DFT results

(CH3)2NNH2 adsorbed on Ir(111) precovered with 3.1 acac per nm², 1.61 nm² cell, acac: acetylacetonate by rev-vdW-DF2 (remark: this method missed its lab check on clean surfaces; the layer has a lower arrangement that the search missed; the search may have missed a lower arrangement of the layer) -> binding energy to the surface (negative if bound) -0.44 eV
Al(acac)I2 adsorbed on Al/Cu-terminated θ-CuAl2(101), acac: acetylacetonate by rev-vdW-DF2 (remark: this method missed its lab check; some starts fell apart, so it may be short-lived) -> binding energy to the surface (negative if bound) -1.16 eV, E<sub>f</sub> [Al(s)/CH<sub>4</sub>(g)/H<sub>2</sub>O(g)/HI(g)/H<sub>2</sub>(g) references] 0.25 eV
CO adsorbed on GaN(0001), with three Cl for every four top Ga atoms, coverage 0.95 per nm², intact by RPBE-D3//r2SCAN+rVV10 (remark: not checked against measurements; distant slab atoms move, so it may depend on the cell's size; the slab has an unscreened polarization field) -> ΔE<sub>ads</sub> (negative means binding) -0.03 eV
CF<sub>2</sub> adsorbed on the clean GaP(110) surface, molecular adsorption, coverage 0.80 nm⁻² by r2SCAN+rVV10 (remark: this method missed its lab check; a bond of the surface opens) -> ΔE<sub>ads</sub> (negative means binding) -1.40 eV
cyclo[CH2CH2CH2CH2CH2] adsorbed on Si/Ti-terminated C54-TiSi2(131) (axes a < b < c) by optB88-vdW//rev-vdW-DF2 (remark: the same calculation in rev-vdW-DF2 missed its lab check) -> binding energy to the surface (negative if bound) -0.83 eV, E<sub>f</sub> (vs. CH<sub>4</sub>(g), H<sub>2</sub>(g)) 2.65 eV
Si<sub>2</sub>Cl<sub>6</sub> on CoSi(100) (Co/Si termination) precovered by 1,4-diisopropyl-1,4-diazabutadiene at 0.6 per nm², 1.56 nm² cell, iPr-dad: 1,4-diisopropyl-1,4-diazabutadiene by r2SCAN+rVV10//rev-vdW-DF2 (remark: the same calculation in rev-vdW-DF2 missed its lab check on clean surfaces; an adsorbed state may be short-lived; the slab's lower magnetic state isn't used) -> binding energy to the surface (negative if bound) -1.61 eV
RuO4 adsorbed on Ru/Si-terminated CsCl-type RuSi(110) precovered with 12.3 H per nm², 0.97 nm² cell by r2SCAN+rVV10//rev-vdW-DF2 (remark: the same calculation in rev-vdW-DF2 missed its lab check on clean surfaces; the surface itself rearranges; the layer rearranges into a higher form than its reference, and a lower one may exist; an adsorbed state may be short-lived) -> binding energy to the surface (negative if bound) -5.49 eV, change in E<sub>ads</sub> with respect to the pristine surface (positive = less strongly bound) -0.05 eV
pyrrole adsorbed on bare monoclinic ZrO2(-111), coverage 0.75 per nm², intact by HSE06-D3//r2SCAN+rVV10 -> ΔE<sub>ads</sub> (negative means binding) -1.32 eV